DFT results

- Cu5O6 in P2/m: r2SCAN+U highest magnetic moment on any atom 0.57 Bohr magnetons, μ$_{0M}$ 0.00 T, energy of the lowest non-ferromagnetic order relative to the ferromagnetic state -12 meV per magnetic atom
- orthorhombic MgZnSiO$_{4}$ in #74: r2SCAN ΔE$_{f}$ -2.60 eV per atom
- triclinic Y$_{2}$Mo$_{3}$O$_{12}$ (yttrium molybdate) in #2: r2SCAN bulk modulus B 69 GPa
- Li3Al in Pm-3m: r2SCAN, from the optical spectrum ħω_p (Drude) 7.19 eV
- orthorhombic HfSnO$_{4}$ in #65, temperature: 300, grain: 20, mass of: Sn, mass: 178.5: Boltzmann equation in PET-MAD, on a structure that the potential relaxed and DFT didn't, with Sn's mass set to 178.5 average κ$_{L}$ at 300 K (MLIP, BTE, one element's mass modified) 32.50 W m-1 K-1, largest eigenvalue of the κ$_{l}$ tensor at 300 K (Peierls–Boltzmann equation, machine-learned force field, mass of one species rescaled) 43.78 W m-1 K-1, lowest directional κ$_{L}$ at 300 K from the phonon Boltzmann transport equation using a machine-learning interatomic potential, with one element's mass modified 26.67 W m-1 K-1, ratio of κ$_{ph}$ along the most conductive direction to that along the least conductive at 300 K with one element assigned a different mass (Boltzmann transport, ML force field) 1.64, isotopically pure κ$_{lat}$ at 300 K (orientational average, phonon BTE, machine-learned force field, mass substitution on one element) 33.51 W m-1 K-1, mean relative phonon linewidth at 300 K (BTE, machine-learning potential, one element's mass changed) 1.00 %
- tetragonal Ru$_{2}$ZrSb in #139: r2SCAN crystallographic density D$_{x}$ 10.24 g cm⁻³, ΔE vs. competing phases 122 meV atom⁻¹, cohesive energy of the solid 5.70 eV per atom, density of states at the Fermi energy 0.30 per eV per atom
- tetragonal Cd$_{2}$PI in #122: r2SCAN calculated band gap 1.58 eV
- cubic LiTiPtGa in #216: an optimally tuned hybrid (PBE-based) tuned short-range Fock exchange fraction α 11.3 %, spread of the Wannier function used for tuning 6.11 Å²